* C substituting for O close to the interface between amorphous Al2O3 and bixbyite In2O3(001), 6.2 Å from interface 1, on the bixbyite In2O3 side: r2SCAN (remark: one site in one model; a nearby site is lower; a lower state of another sort isn't counted; includes a wider rearrangement of the stack; an unsure charge correction; its depth differs with its charge; the same calculation in HSE06 missed its lab check) transition level above valence band of bixbyite In2O3 (+6/+4) 1.48 eV